{"compound": "gas-phase ligand exchange between WHBr4 and SiH4 to form WH2Br3 and SiH3Br", "method": "PW6B95-D3(BJ)//ωB97X-D3(BJ) (ωB97X-V for some structures)", "remark": "not checked against measurements; strong spin-orbit coupling is left out", "activation enthalpy at 298 K (from separated reactants, doublet path) [kJ/mol]": 39.5}